{"formula": "Ag4O3", "sg": "I41/amd", "xc": "MACE-MPA-0 (machine-learned potential)", "minimum optical phonon frequency ω_min at the Γ point (imaginary modes negative) [cm^-1]": 13.70}
{"formula": "Ba3Hf2TiO9", "sg": "P-3m1, trigonal", "xc": "TM", "computed bandgap [eV]": 2.8}